compound & system & method & remark & ⁷¹Ga NMR quadrupolar coupling parameter C_Q [MHz] & quadrupole asymmetry parameter η \\
\hline
a-InGaZnO4 (cooling rate 270 K/ps) & Ga atom (bonded to 4 O; 3.53 Å from the defect) at an O vacancy (charge +2; the missing O was bonded to 2 In, 1 Ga and 1 Zn; nearest metals In at 2.3 Å, Zn at 2.5 Å, In at 3.0 Å, Ga at 3.3 Å and Ga at 3.4 Å) & r2SCAN & such values missed their lab check; a learned potential made the glass; includes a lasting rearrangement of the glass & 13.8 & 0.81 \\